Simulation summary

r²SCAN run on TlCu₂Se₂S in Cmc2₁ finished: shear modulus = 19 GPa, Young's modulus = 52.6 GPa
r²SCAN run on (221)-oriented L12 Pt₃In surface in Pm3̄m finished: work function = 4.78 eV